Calculated properties

At the r2SCAN level, near-interfacial O_i defect in an a-Al2O3/a-SiO2 stack (d = 5.5 Å from interface 2 into a-Al2O3, bonding: 1 O (q = +2), 2 Al (q = -2)) (remark: one site in one model; includes a wider rearrangement of the stack; the defect moves or rebonds away from this site; not converged with the cell's size; its depth differs with its charge; the same calculation in HSE06 missed its lab check) shows a (0/-2) charge transition level above the VBM of amorphous Al2O3 of 1.52 eV. At the HSE06 level, interstitial oxygen close to the interface of o-Hf0.5Zr0.5O2(100) with amorphous Al2O3 (0.6 Å into the orthorhombic Hf0.5Zr0.5O2 from interface 1, bonded to 1 Al + 1 Hf + 1 O + 1 Zr at charge +2, bonded to 1 Al + 1 Hf + 1 Zr at charge -2) (remark: one site in one model; the defect moves or rebonds away from this site; this method missed its lab check) shows a (0/-2) charge transition level above the VBM of amorphous Al2O3 of 2.15 eV and a CTL (0/-2) depth below the a-Al2O3 CBM of 3.29 eV.